Computed values

Q: What does BEEF-vdW give for Ti4NbMo3C4 (R3m)?
A: The E_form is -0.43 eV atom⁻¹.

Q: What does AM05 give for GaInP2 (P3m1, no. 156)?
A: The E_form is -0.27 eV atom⁻¹.

Task: estimate the PET-OMAD-S (machine-learned potential) result for AuPt2Ru (P4/mmm, no. 123).
Answer: E_form 0.04 eV atom⁻¹

Q: What does PBEsol give for AuIn5 (P4/mmm, no. 123)?
A: The E_form is -0.05 eV atom⁻¹.

Task: estimate the r2SCAN result for O8Si3Sn (P-4, no. 81).
Answer: E_form -2.59 eV atom⁻¹

Q: What does PBEsol give for InN4PZn2 (I-4, no. 82)?
A: The E_form is -0.39 eV atom⁻¹.

Q: What does r²SCAN+rVV10 give for AlAs3In3Sb (Amm2, no. 38)?
A: The E_form is -0.35 eV atom⁻¹.

Task: estimate the RPA@r²SCAN result for CN2Nb2Zr (Imm2, no. 44).
Answer: E_form -1.17 eV atom⁻¹